DFT results

When SrGeO4H2 in I-42d is calculated with HSE06, the calculated E_g^dir is 6.25 eV and the calculated E_g^SOC is 6.16 eV.

We ran HSEsol on BiAl(BO3)2 in R-3 and found that its calculated E_g^dir is 5.77 eV, its calculated E_g^SOC is 4.49 eV, its ρ_calc is 5.89 g/cm3 and its energy relative to competing phases is 30 meV per atom.

We ran PBE0 on K2Cd2Si2O7 in C2221 and found that its calculated E_g^dir is 5.18 eV, its calculated E_g^SOC is 5.04 eV, its ρ_calc is 3.88 g/cm3 and its energy relative to competing phases is -2 meV per atom.

When Lu4Hf3O12 in P-1 is calculated with HSE06, the calculated E_g^dir is 6.14 eV.